{"compound": "cubic Li3NbS4", "space_group": "P-43m, no. 215", "method": "GGA-PBEsol", "V/N [A^3/atom]": 27.1}
{"compound": "SnGeSi6", "space_group": "P-42m", "system": "+2.25% uniaxial strain along [110], other dimensions held", "method": "GW (G0W0@PBE)", "computed direct band gap [eV]": 0.527}
{"compound": "monoclinic Ni4GeSi3", "space_group": "Pm, no. 6", "system": "biaxial ε_∥ = -1.5%, (001) plane", "method": "GGA-PBE", "maximum first-shell Ni–neighbour separation r_max [Å]": 2.799, "ε_zz (z normal to the (001) plane) [%]": 1.398}
{"compound": "orthorhombic VTiGe2", "space_group": "Cmmm, no. 65", "system": "lattice fixed to that of HfTiGe2", "method": "vdW-DF-C09", "electronic DOS in a window of about ±0.2 eV centered on the Fermi energy [states/eV per atom]": 0.869, "mean magnitude of the group velocity on the Fermi surface [10⁵ m/s]": 2.642}
{"compound": "tetragonal InGaN2", "space_group": "P-4m2, no. 115", "system": "biaxial ε_∥ = -0.5%, (001) plane", "method": "PBE+D4", "strain energy per atom [meV atom⁻¹]": 0.443, "direction-averaged in-plane stress σ_ip (positive for tension) [GPa]": -0.933}
{"compound": "hexagonal ZrMoO2", "space_group": "P-6, no. 174", "method": "WC", "electronic DOS in a window of about ±0.4 eV centered on the Fermi energy [states/eV per atom]": 0.667}
{"compound": "orthorhombic LaOH", "space_group": "Fddd, no. 70", "method": "GGA-PBE", "V/N [A^3/atom]": 17.6}
{"compound": "trigonal MnCo2", "space_group": "P-3m1, no. 164", "system": "uniaxial ε_[1-100] = +2%, ε_⊥ = 0", "method": "PET-OMat-S (machine-learned potential)", "strain energy per atom [meV atom⁻¹]": 4.219, "uniaxial normal stress (compression negative) [GPa]": 5.425}
{"compound": "monoclinic MgCuO2", "space_group": "Cm, no. 8", "method": "r²SCAN", "electronic DOS in a window of about ±0.4 eV centered on the Fermi energy [states/eV per atom]": 0.447, "electron spin polarization in an energy window around E_F [%]": -86.59, "maximum local spin moment [μB]": 0.645}
{"compound": "orthorhombic V2Ti2CN3", "space_group": "Pmm2, no. 25", "method": "rSCAN", "remark": "doubtful: it includes the strain energy of another functional's geometry", "enthalpy of formation [eV per atom]": -1.42}
{"compound": "tetragonal MgAlCH", "space_group": "P4/mmm, no. 123", "system": "under uniaxial strain of +0.75% in the [110] direction", "method": "RPBE", "lowest zone-centre optic mode frequency (negative when imaginary) [1/cm]": 189.9}
{"compound": "monoclinic ZrNb3", "space_group": "P2/m, no. 10", "method": "GGA-PBE", "computed bandgap [eV]": 0.00, "experiment": "Zr0.25Nb0.75 (alloy): band gap = 0 eV (metallic, no gap)"}